{"formula": "SnTiZr₂", "sg": "P4/mmm, No. 123", "xc": "DFT (r2SCAN)", "net spin moment [μB per atom]": 0.00}
{"formula": "NiCaSr₂Ba", "sg": "P4/mmm, No. 123", "xc": "DFT (r2SCAN)", "net spin moment [μB per atom]": 0.09}
{"formula": "C₁₈H₂₆N₄NiO₄", "sg": "P-1, No. 2", "xc": "r2SCAN+rVV10", "net spin moment [μB per atom]": 0.04}
{"formula": "Pt₂Pd", "sg": "I4/mmm, No. 139", "xc": "DFT (r2SCAN)", "net spin moment [μB per atom]": 0.35}
{"formula": "InHgLi₂F₈", "sg": "I-4m2, No. 119", "xc": "DFT (r2SCAN)", "net spin moment [μB per atom]": 0.00}
{"formula": "MnCu₂Te₃", "sg": "P2₁/m, No. 11", "xc": "r2SCAN+rVV10", "net spin moment [μB per atom]": 0.59}
{"formula": "OsRb₂CsO₄", "sg": "I-4m2, No. 119", "xc": "DFT (r2SCAN)", "net spin moment [μB per atom]": 0.00}
{"formula": "AgN₂O₆", "sg": "C2/c, No. 15", "xc": "r2SCAN+rVV10", "net spin moment [μB per atom]": 0.00}